First-principles data

Task: estimate the G0W0@r2SCAN result for α-MoSi₂ in I4/mmm, tetragonal.
Answer: G0W0 quasiparticle lifetime of electrons 2 eV above the Fermi level 21.8 fs, G₀W₀ IMFP for 2 eV electrons 12.9 nm, G₀W₀ IMFP for 5 eV electrons 3.3 nm, hot-hole lifetime at 2 eV (G0W0) 20.9 fs and G0W0 hole inelastic mean free path at 2 eV 8.1 nm

Q: What does G0W0@r2SCAN give for ordered Hf₀.₇₅Zr₀.₂₅N in P6₃/mmc, hexagonal?
A: The G0W0 quasiparticle lifetime of electrons 2 eV above the Fermi level is 8.9 fs, the G₀W₀ IMFP for 2 eV electrons is 5.3 nm, the G₀W₀ IMFP for 5 eV electrons is 0.7 nm, the hot-hole lifetime at 2 eV (G0W0) is 5.6 fs and the G0W0 hole inelastic mean free path at 2 eV is 4.21 nm.

Task: estimate the G0W0@r2SCAN result for Sn₂HgAs₂ in R3̄m, rhombohedral.
Answer: G0W0 quasiparticle lifetime of electrons 2 eV above the Fermi level 11.3 fs, G₀W₀ IMFP for 2 eV electrons 9.2 nm, G₀W₀ IMFP for 5 eV electrons 2.11 nm, hot-hole lifetime at 2 eV (G0W0) 5.1 fs and G0W0 hole inelastic mean free path at 2 eV 4.4 nm

Task: estimate the G0W0@r2SCAN result for Cr5SiB2 in I4/mcm.
Answer: G0W0 quasiparticle lifetime of electrons 2 eV above the Fermi level 3.8 fs, G₀W₀ IMFP for 2 eV electrons 0.5 nm, G₀W₀ IMFP for 5 eV electrons 0.2 nm, hot-hole lifetime at 2 eV (G0W0) 5.7 fs and G0W0 hole inelastic mean free path at 2 eV 0.6 nm